| Crystal | Space group | Functional | Remark | E_mix (ref. ZrMoSi and ZrMoGe, both Pnma) [meV per atom] |
|---|---|---|---|---|
| Zr₂Mo₂SiGe | P2₁/m | r2SCAN+SOC | doubtful: it includes the strain energy of another functional's geometry | -1.057 |